WPt₈ (space group I4/mmm, tetragonal), palladium on the platinum site (next to 10 Pt and 2 W), on 1 of 24 sublattice sites; r2SCAN+SOC; DOS near E_F (about ±0.4 eV): 0.780 states/eV per atom
ZrNi₄Ga (space group F4̄3m, cubic); optB86b-vdW; DOS near E_F (about ±0.4 eV): 0.829 states/eV per atom
Hf₄RuRh₃ (space group I4/mmm, tetragonal), niobium on the hafnium site, on 1 of 16 sublattice sites; LDA; DOS near E_F (about ±0.4 eV): 0.825 states/eV per atom
ScHf2Pt2 (space group P4/mbm), neutral Hf-on-Sc antisite, 30-atom cell; HSE06; DOS near E_F (about ±0.4 eV): 0.667 states/eV per atom
Zr₂Ti₃VC₆ (space group P4/mmm, tetragonal), hafnium on the zirconium site, on 1 of 8 sublattice sites; r2SCAN; DOS near E_F (about ±0.4 eV): 0.261 states/eV per atom
pyrochlore Lu₂Ru₂O₇; r2SCAN; DOS near E_F (about ±0.4 eV): 0.226 states/eV per atom; near-E_F spin polarization: -96.34 %; largest on-site spin moment: 1.361 μ_B
ZrAuGaSn (space group Pmmm, orthorhombic), neutral gold vacancy, periodic cell with 32 atoms; r2SCAN; DOS near E_F (about ±0.4 eV): 0.416 states/eV per atom
Mg₁₅CdRh₈ (space group Imm2, orthorhombic); r2SCAN; DOS near E_F (about ±0.4 eV): 0.384 states/eV per atom
MoIr₃O₈ (space group R3̄, rhombohedral); LDA; DOS near E_F (about ±0.4 eV): 0.384 states/eV per atom
Sc₂Zr₃C₄ (space group C2/m, monoclinic), tantalum on the zirconium site (6-fold site), on 1 of 9 sublattice sites; LDA; DOS near E_F (about ±0.4 eV): 0.379 states/eV per atom
InCr₃VTe₈ (space group R3m, rhombohedral), neutral chromium antisite on the tellurium site (next to 3 Cr and 1 In), periodic cell with 26 atoms; PBEsol; DOS near E_F (about ±0.4 eV): 0.488 states/eV per atom; near-E_F spin polarization: 59.95 %; total spin magnetic moment of the cell: 25.52 μ_B; largest on-site spin moment: 3.995 μ_B
HfTi₂In (space group P4/mmm, tetragonal); rev-vdW-DF2; DOS near E_F (about ±0.4 eV): 1.208 states/eV per atom